With r2SCAN meta-GGA, we obtain for the point defect $\mathrm{Cd_{Zn}}$ (next to 2 Ge and 1 Zn) in La$_{2}$Zn$_{3}$Ge (Pmm2) (site fraction 1/12) an energy of substitution of 0.31 eV.

With r2SCAN meta-GGA, we obtain for In$_{4}$Al$_{2}$B$_{2}$SbAs$_{7}$ (Cm) a calculated electronic band gap of 0.00 eV.

Calculations on CaRhNiSi2 (I-4m2) with vdW-DF-cx yield a N(E) within ~0.4 eV of E$_{F}$ of 0.544 states/eV per atom.

With HSE06 hybrid DFT, we obtain for MgCu2-type YbFe$_{2}$ a N(E) within ~0.4 eV of E$_{F}$ of 0.829 states/eV per atom, a spin polarisation near the Fermi level of -77.89 % and a maximum local spin moment of 2.793 Bohr magnetons.